DFT results

LiPF6 (Fm-3m), (110) surface, 12.9 Å film; HISS; electron affinity 1.27 eV
Zn$_{4}$MgS$_{4}$Te (R3m), (11-20) face, 3.9-Å-thick slab; HISS; electron affinity 2.67 eV
SrLiAs (Pnma), (010) face, 6.7-Å-thick slab; r²SCAN+rVV10; electron affinity 2.03 eV
GdBaO$_{3}$ (R-3c), (10-10) face, 5.3-Å-thick slab; HSE12s (remark: doubtful: this k-mesh is coarse for a metal); electron affinity 3.30 eV
Cu$_{2}$BaSb$_{2}$Se$_{6}$ (P-1), (010) face, 6.8-Å-thick slab; DFT (LDA); electron affinity 4.70 eV
nickel diselenide (P-3m1), sheet, thickness 1 layer; rVV10; electron affinity 5.05 eV
In5P4Sb, (010) film, about 11 Å thick ({110} on the underlying cubic axes); DFT-PBEsol; electron affinity 4.25 eV
SnTa$_{2}$O$_{6}$ (C2/m), (110) face, 3.5-Å-thick slab; r²SCAN+rVV10 (remark: doubtful: the cell's symmetry or starting geometry may have kept it from a lower structure); electron affinity 3.91 eV